DFT results

Crystal  Symmetry  System  Functional  Remark  Result  lab value
YScInN3  P2/m  neutral point defect N_i, 24-atom cell, from the pure elements  hybrid DFT (HSE06)  doubtful: it includes the strain energy of another functional's geometry  defect formation energy 2.53 eV  -
HfZr3Co4  Pmmm  neutral Hf vacancy, 32-atom cell, from the pure elements  hybrid DFT (HSE06)  doubtful: it includes the strain energy of another functional's geometry  defect formation energy 0.03 eV  -
baddeleyite-type TiO2  P21/c  Pd substituting for Ti, 1 in 8  hybrid DFT (HSE06)  -  calculated largest energy gap near the Fermi level 2.981 eV; calculated E_gap (HOMO-LUMO) 2.981 eV  undoped TiO2 (tetragonal): band gap 3.05 eV
ZrTeS4  -  point defect Br_S (next to 2 Te and 1 Zr) in a sheet, 1 in 48  r2SCAN+D3(BJ)-ATM  -  net spin magnetization integrated over the cell 1 μB; largest local magnetic moment (spin contribution) 0.173 μB  -